DFT results

Q: What does PBE+D3(BJ) give for cristobalite SiO2 in P41212, No. 92?
A: The relative energy E_rel (reference: P6222 structure) is -0.65 meV per atom.

Q: What does TPSS give for Ga2HfCo2 in I4/mmm, No. 139 (using the Co2HfSi2 cell parameters)?
A: The calculated VBM–CBM gap is 0.00 eV.

Task: estimate the PW91 result for VAlO4 in I-4m2, No. 119 (-0.5% equibiaxial strain in (100)).
Answer: calculated minimum direct band gap 0.786 eV

Q: What does MS2 give for MoTaTi2Si4 in Pmm2, No. 25?
A: The DOS within ~0.2 eV of E_F is 0.406 states/eV per atom.

Q: What does PET-OMat-S+D3(BJ) (machine-learned potential) give for RuO4 in C2/c?
A: The atomic volume is 15.7 Å³/atom.

Measurements on Te (P3121) find a band gap of 0.34 eV (crystalline Te).
Task: estimate the LDA result for Te in Pm-3m, No. 221.
Answer: calculated VBM–CBM gap 0.00 eV

Task: estimate the GW (G0W0@PBE) result for PbCaC2O6 in R-3, No. 148.
Answer: calculated VBM–CBM gap 6.05 eV

Task: estimate the PBE result for Cr2GdKO6 in P4/mmm, No. 123.
Answer: total magnetic moment per atom 1.10 Bohr magnetons per atom